a free-standing (-111) film of 6 cation layers cut from monoclinic (P21/c) Hf0.5Zr0.5O2, Hf and Zr in alternate planes, with 2 H2O taken up on each face, doped with 1 Si for Hf per 44 Å² cell, dopants in the middle layers by r2SCAN+rVV10 (remark: not checked against measurements) -> E$_{sol}$ (α-cristobalite in, m-HfO$_{2}$ out) 2.087 eV per Si